Calculated properties

Sn2GeS2Se4, Bi substitutional on Sn (Bi_Sn) in a sheet, dopant: Bi, 25% by MS2 (remark: doubtful) → total magnetic moment per cell 0.333 Bohr magnetons, highest spin moment of any atom 0.043 Bohr magnetons
Te4O9 (R-3, #148), Sb substitutional on Te (Sb_Te) (6-fold site), 1 out of 8 by TM (remark: doubtful) → total magnetic moment per cell 0.999 Bohr magnetons
rhombohedral LaNiO3, Ti substitutional on Ni (Ti_Ni), 1 out of 8 by HSE06 (remark: doubtful) → total magnetic moment per cell 4 Bohr magnetons, highest spin moment of any atom 1.611 Bohr magnetons
Ba2TiRuO6 (I4/mmm, #139), neutral O self-interstitial (O_i), simulation box of 30 atoms by HISS → total magnetic moment per cell 6 Bohr magnetons, highest spin moment of any atom 1.342 Bohr magnetons